Calculated properties

At the RPBE level, oxygen at the symmetric [-111] tilt boundary Σ7 (321) of fcc iridium (1.21 solute atoms per nm²) (remark: the same calculation in r2SCAN missed its lab check) shows a segregation energy at the most stable site, relative to the most stable site in bulk Ir (negative = bound) of -1.14 eV.

At the RPBE level, Th diffusion along the coincident-site Ir(111)/TaN(0001) heterointerface (Ta-terminated, WC-type TaN) (matched at 16:13 surface cells, rotated by 13.9°, TaN strained by 2.7% and 2.7%) (remark: the same calculation in r2SCAN missed its lab check; an idealized interface) shows a ΔE_seg (reference: most stable solute site in bulk Ir, negative = segregation favored) of -0.63 eV.